Computed values

When a Nb atom occupying an In lattice site (NbIn) (site 1 of 2) in InSb-IV [Cmcm, No. 63] (substituted fraction x = 1/12) is calculated with PBEsol, the lattice constant a is 5.974 Å, the lattice constant b is 6.139 Å, the lattice constant c is 17.34 Å, the mean distance from the doped site to its 8 nearest neighbours is 3.058 Å and the change in volume per atom is -2.752 %. We ran r2SCAN on a Cd atom occupying a Na lattice site (CdNa) (8-fold site) in sodium platinum selenide (Na2PtSe2) [Cmc2_1, No. 36] (substituted fraction x = 1/12) and found that its lattice constant a is 3.707 Å, its lattice constant b is 10.68 Å, its lattice constant c is 11.35 Å, its mean distance from the doped site to its 8 nearest neighbours is 3.109 Å and its change in volume per atom is -0.341 %. When a Sb atom occupying a Bi lattice site (SbBi) in copper bismuth indium selenide (Cu2BiInSe4) [I-42m, No. 121] (substituted fraction x = 1/4) is calculated with r2SCAN, the lattice constant a is 5.985 Å, the lattice constant c is 11.66 Å, the mean distance from the doped site to its 4 nearest neighbours is 2.800 Å and the change in volume per atom is -0.339 %. When LaCoNi intermetallic [P-6m2, No. 187] is calculated with r2SCAN, the lattice constant a is 3.974 Å and the lattice constant c is 4.100 Å.